H2CdF4 (C2/m), on the lattice of H2HgF4; HSE06+D3(BJ); calculated min. direct gap 6.400 eV
Hf6Co4Cu5Au (Amm2); HSE06 hybrid DFT; density of states within about 0.4 eV of the Fermi energy 0.397 states/eV per atom
TiFe₃Al₂ (P4/mmm, tetragonal), under biaxial strain of -2.4% in the (001) plane; PBEsol+SOC; density of states within about 0.2 eV of the Fermi energy 0.955 states/eV per atom; maximum local spin moment 0.930 μ_B; largest orbital moment magnitude on any atom 0.049 μ_B
orthorhombic inverse perovskite Ca₃SiO (Pnma, orthorhombic), under an applied pressure of 4.5 GPa; HSE06 hybrid DFT; maximum distance from Si to its first-shell neighbors 3.472 angstrom; relative change in volume ΔV/V0 -6.069 %
Ta₂Co₃Cu (R-3m, rhombohedral); mBEEF (remark: doubtful: a missing or small moment may come from starting with too little spin, or none); formation energy per atom -0.04 eV per atom
SiGe₅N₈ (Pm, monoclinic); DFT (PBEsol); calculated Eg 2.37 eV
Sn₂CdO₃ (Pmn2₁, orthorhombic); SCAN (remark: doubtful: it includes the strain energy of another functional's geometry); formation energy per atom -1.19 eV per atom
Al₅N₃As₂ (C2, monoclinic); MACE-MPA-0+D3(BJ) (machine-learned potential); formation energy per atom -0.88 eV per atom